r2SCAN+rVV10 predicts that thallium neodymium telluride (TlNdTe2) in R-3m, No. 166 has a bulk modulus B0 of 34 GPa.
PBEsol predicts that TaGe2 in P6222 has a bulk modulus B0 of 166 GPa.
r2SCAN gives VTc intermetallic in Pm-3m, No. 221 a bulk modulus B0 of 273 GPa.
r2SCAN+rVV10 predicts that C12H9BNF5 in P1, No. 1 has a bulk modulus B0 of 10 GPa.
r2SCAN+rVV10 gives titanium niobium antimonide (Ti3Nb3Sb2) in R32, No. 155 a bulk modulus B0 of 156 GPa.
r2SCAN gives cesium aluminum telluride (CsAlTe2) in C2/c, No. 15 a bulk modulus B0 of 19 GPa.
r2SCAN predicts that Pa3Tc2RhSn3 intermetallic in C2/m, No. 12 has a bulk modulus B0 of 90 GPa.
r2SCAN predicts that Li2InAl in Pmma has a bulk modulus B0 of 45 GPa.